crystal	space group	lab value	theory	remark	result
BaInBi	No. 156	-	r2SCANh	-	computed bandgap energy 0.8 eV
SrV4O9 (001) surface	No. 85	-	r2SCAN+U	-	anion-site hydrogen adsorption energy ΔE_ads 0.09 eV
Pd3Pb	No. 221	-	r2SCAN with the RPA's correction	-	average vacancy-set energy with RPA correction 1.64 eV
hexagonal GaN	-	band gap 3.4 eV (hexagonal), band gap 3.4 eV (bulk), density 6.15 g/cm³ (wurtzite, 300 K)	HSE06+D3	-	computed smallest valence-to-conduction band separation at the same k-point 3.37 eV; bandgap calculated with spin–orbit coupling (SOC) 3.37 eV; volumetric mass density 6.25 g/cm³; energy relative to competing phases -633 meV/atom
Y11Ni4Zn9	No. 65	-	r²SCAN	-	shear elastic modulus 25 GPa; elastic modulus (E) 67 GPa
Sc4Mg3Cu	No. 123	-	LDA	-	cell volume per atom 20 Å³/atom
BiScO4 (112) surface	No. 109	-	r²SCAN	may be polar	γ_surf 1.3 J m⁻²
AlGeO3	No. 162	-	PBEsol	-	cell volume per atom 12 Å³/atom